Calculated properties

Crystal; Symmetry; System; Theory; Mean nearest-neighbour (NN) spacing [angstrom]; Smallest first-neighbour distance of oxygen [angstrom]; Maximum first-shell bond length around oxygen [angstrom]
Al₂TaNbO₈; Cm; uniaxially strained by +3% along [100], zero transverse strain; DFT-PBEsol; 1.851; 1.778; 2.014